bare Ru(0001), reaction Ru(EtCp)(NC4H4) → Ru(EtCp)* + NC4H4* (Ru(EtCp)(NC4H4) = (ethylcyclopentadienyl)(pyrrolyl)ruthenium) at a full inhibitor layer of bis(dimethylamino)dimethylsilane (bound by SiMe2(NMe2)2 → SiC6H17N2* + ½ H2; 1.9 per nm²), less one molecule per cell,, 1.57 nm² cell, gas at 10 Pa; transition-state theory on optB88-vdW//r2SCAN+rVV10 (remark: not checked against measurements; an unconfirmed saddle; with estimated vibrations); log10(net TOF / s⁻¹) at 150 °C, without competing reactions -3.8; log10(net TOF / s⁻¹) at 250 °C, without competing reactions -0.6; log10(net TOF / s⁻¹) at 350 °C, without competing reactions 0.6
SiOCH model surface of methylated a-SiO₂ (2.8 Si-CH₃/nm², 1.4 OH/nm²), reaction O-H* + SiMe3(OMe) → O-SiMe3* + MeOH (SiMe3(OMe) = methoxytrimethylsilane), at a gas pressure of 10 Pa, in a 1.45 nm² simulation cell; transition-state theory on optB88-vdW//r2SCAN+rVV10 (remark: r2SCAN+rVV10 missed its lab check on sticking probabilities; one patch of a glass that a learned potential made; the slab may have a lower form); log10(net TOF / s⁻¹) at 150 °C, without competing reactions -7.1; log10(net TOF / s⁻¹) at 250 °C, without competing reactions -6.2; log10(net TOF / s⁻¹) at 350 °C, without competing reactions -5.5; log10(net TOF / s⁻¹) at 450 °C, without competing reactions -5.1
a-Si₃N₄ with 4.3 NH₂/nm² and 4.3 NH/nm², reaction N-H* + Ru(C6H6)(chd) → N-Ru(C6H6)(chd·H)* (Ru(C6H6)(chd) = (benzene)(1,3-cyclohexadiene)ruthenium) at a full inhibitor layer of acetic acid (bound by AcOH + NH2* → C2H3O2* + NH3; 4.3 per nm²), less one molecule per cell,, at a gas pressure of 10 Pa, in a 1.16 nm² simulation cell; transition-state theory on HSE06-D3(BJ)//r2SCAN+rVV10 (remark: not checked against measurements; a spectator ligand has slipped on or left its metal; its edge-sharing tetrahedra may be unusually reactive; one patch of a glass that a learned potential made; the product can fall back, so it assumes a further step that takes 1 s; the slab has a lower form; with estimated vibrations); log10(net TOF / s⁻¹) at 150 °C, without competing reactions -21.4; log10(net TOF / s⁻¹) at 250 °C, without competing reactions -20.2; log10(net TOF / s⁻¹) at 350 °C, without competing reactions -19.4
W (110), bare, reaction HfCp(NMe2)3 → C11H22HfN3* + H* (by C-H scission; HfCp(NMe2)3 = (cyclopentadienyl)tris(dimethylamido)hafnium) at a full inhibitor layer of iodoethane (bound by EtI → C2H4* + I* + ½ H2; 2.7 per nm²), less one molecule per cell,, at a gas pressure of 10 Pa, in a 1.48 nm² simulation cell; transition-state theory on optB88-vdW//r2SCAN+rVV10 (remark: not checked against measurements; an unconfirmed saddle; assumes that the H is carried off; the inhibitors move aside, over an unknown barrier; the reference layer relaxed to a lower form; with estimated vibrations); log10(net TOF / s⁻¹) at 150 °C, without competing reactions -0.6; log10(net TOF / s⁻¹) at 250 °C, without competing reactions -1.8; log10(net TOF / s⁻¹) at 350 °C, without competing reactions -2.7